First-principles data

1. (1̄11)-oriented monoclinic HfO₂ after surface hydroxylation (2.3 × 10¹⁴ terminal and 2.3 × 10¹⁴ bridging OH groups/cm²), surface O atom (bonded to 2 Hf, and to Hf of the adsorbate; 0.6 Å below the adsorbate-free surface's top heavy atom) beside the adsorbed product of the step O-H* + O-Hf(MeCp)2(OMe)* → (O)2Hf(MeCp)2* + MeOH (earlier: Hf(MeCp)2Me(OMe) binds at O-H and loses Me as CH4), coverage 0.76 per nm²: r2SCAN on r2SCAN+rVV10 geometries (remark: the product may have lower forms) Bader charge on O in the ground state -1.31 e, QTAIM charge of O in the presence of the core hole, including the hole's charge -0.80 e
2. dried amorphous SiO2, with strained, exposed Si and 1.4 free OH per nm², O atom (bonded to 2 H, and to Si of the surface; donating an H bond to O) of intact adsorbed H2O, coverage 0.69 per nm²: r2SCAN on r2SCAN+rVV10 geometries (remark: one small patch, and a learned potential made the glass; the surface is metastable, as it has a lower form; at best metastable, as a reacted form is lower) Bader charge on O in the ground state -1.44 e, QTAIM charge of O in the presence of the core hole, including the hole's charge -0.90 e, core-hole-induced increase in the adsorbate's Bader electron count (overestimates CT) 0.21
3. clean α-Al₂O₃(0001), O atom (bonded to C, and to Al of the surface; one of 2 alike) of intact adsorbed CoCp(CO)2, coverage 0.73 per nm²: r2SCAN on r2SCAN+rVV10 geometries (remark: less sure, as electrons probably drifted into a level that the hole pulls down) QTAIM charge of O in the presence of the core hole, including the hole's charge -0.77 e, core-hole-induced increase in the adsorbate's Bader electron count (overestimates CT) 0.12